First-principles data

Within LDA, Pt2Mg (space group I4_1/amd) is found to have a density of states within about 0.4 eV of the Fermi energy of 0.486 states/eV per atom.
Ag(Au) (q = 0) in Sn2InAg7Au2 (space group Amm2) (36-atom supercell) was studied in rVV10, where its density of states within about 0.4 eV of the Fermi energy equals 0.307 states/eV per atom.
Within PBEsol, Y2Pt9Sb (space group P4/mmm) is found to have a density of states within about 0.4 eV of the Fermi energy of 0.499 states/eV per atom.
InBa2Te4 (space group P2_1/m) was studied in r²SCAN (remark: doubtful), where its density of states within about 0.4 eV of the Fermi energy equals 0.025 states/eV per atom.
Within OFR2, Ge(Se) (q = 0) (site 5 of 5) in Sn3Ge2Se10 (space group P-3m1) (45-atom supercell) is found to have a density of states within about 0.4 eV of the Fermi energy of 0.283 states/eV per atom.
Within LDA, SnLiS2 (space group R-3m) is found to have a density of states within about 0.4 eV of the Fermi energy of 0.353 states/eV per atom.
Sn2NbS6 (space group C2/m) was studied in r2SCAN-L, where its density of states within about 0.4 eV of the Fermi energy equals 0.283 states/eV per atom.
V(Ga) (q = 0) in Ga2Ce (space group P6/mmm) (24-atom supercell) was studied in HISS (remark: doubtful: the cells may be in different spin or electronic states, so their differences needn't come from the stated change), where its density of states within about 0.4 eV of the Fermi energy equals 0.464 states/eV per atom, its spin polarisation in the vicinity of the Fermi level equals -1.93 %, its total magnetic moment per cell equals 8.985 Bohr magnetons and its maximum spin magnetic moment on a single atom equals 1.025 Bohr magnetons.
Within HSE06, Au substituting for Ru (site 4 of 4) in Ru4Rh (space group P-3m1) (12.5% Au) is found to have a density of states within about 0.4 eV of the Fermi energy of 0.688 states/eV per atom.
AlRu4Ti2Hf (space group Pmmm) was studied in r2SCAN+SOC, where its density of states within about 0.4 eV of the Fermi energy equals 0.370 states/eV per atom and its ΔH_mix relative to Hf3Ru4Al (Pmmm) and Ti3Ru4Al (Pmmm) equals 24.85 meV/atom.
ZrHfS3Te (space group Pm) was studied in vdW-DF-cx, where its density of states within about 0.4 eV of the Fermi energy equals 0.182 states/eV per atom.
Nb(Ni) in L12 Ni3Mn (1 of 24 replaced) was studied in PBEsol, where its density of states within about 0.4 eV of the Fermi energy equals 1.064 states/eV per atom, its spin polarisation in the vicinity of the Fermi level equals 12.27 % and its maximum spin magnetic moment on a single atom equals 3.087 Bohr magnetons.
Si substituting for Ge in PdNiGe (space group P4/nmm) (1 in 8) was studied in WC, where its density of states within about 0.4 eV of the Fermi energy equals 0.228 states/eV per atom.
Ba(Rb) in RbO8 (space group P-1) (Ba doping level: 16.7%) was studied in r2SCAN+D3(BJ), where its density of states within about 0.4 eV of the Fermi energy equals 0.292 states/eV per atom.
Within r²SCAN, VIn2MgO6 (space group R3) (remark: doubtful: the cell's symmetry or starting geometry may have kept it from a lower structure) is found to have a density of states within about 0.4 eV of the Fermi energy of 0.264 states/eV per atom and a spin polarisation in the vicinity of the Fermi level of 99.99 %.
Within MVS, Zn(Mg) in Fe4TiMg (space group F-43m) (1 of 4 replaced) (remark: doubtful) is found to have a density of states within about 0.4 eV of the Fermi energy of 0.783 states/eV per atom, a spin polarisation in the vicinity of the Fermi level of -56.57 %, a total magnetic moment per cell of 31.06 Bohr magnetons and a maximum spin magnetic moment on a single atom of 2.545 Bohr magnetons.
HfNb7Al2C6 (space group P3m1) was studied in LDA+SOC, where its density of states within about 0.4 eV of the Fermi energy equals 0.256 states/eV per atom.
V(Mo) (q = 0) in Mo2TiWSe8 (space group Imm2) (24-atom supercell) was studied in LDA, where its density of states within about 0.4 eV of the Fermi energy equals 0.511 states/eV per atom.
V(Ga) (q = 0) (next to 1 N) in Ga3N2P (space group P3m1) (24-atom supercell) was studied in PBEsol, where its density of states within about 0.4 eV of the Fermi energy equals 0.172 states/eV per atom.
Zr(Ta) in W7Ta (space group P4/mmm) (1 of 4 replaced) was studied in SOGGA, where its density of states within about 0.4 eV of the Fermi energy equals 0.401 states/eV per atom.
Within WC, GaAlCu3Y2 (space group Cm) is found to have a density of states within about 0.4 eV of the Fermi energy of 0.583 states/eV per atom.
Al(Ge) (6-fold site) in Mg4Ca3Ge4 (space group C2/m) (1 of 12 replaced) was studied in HSE06, where its density of states within about 0.4 eV of the Fermi energy equals 0.156 states/eV per atom.
Within HISS, Pt4Rh7Ru (space group P-3m1) is found to have a density of states within about 0.4 eV of the Fermi energy of 0.876 states/eV per atom.
V(Zn) (q = 0) in ZnMnLa2N (space group P4/mmm) (30-atom supercell) was studied in PBEsol, where its density of states within about 0.4 eV of the Fermi energy equals 0.754 states/eV per atom, its total magnetic moment per cell equals 0.000 Bohr magnetons and its maximum spin magnetic moment on a single atom equals 2.214 Bohr magnetons.